r2SCAN+rVV10 predicts that hexagonal Hf₂S (0001) on top of rhombohedral KHoS₂ (10-14), coincidence cell 2 has a d_min (film–substrate) of 2.58 angstrom and an interface dipole of 2.03 eV.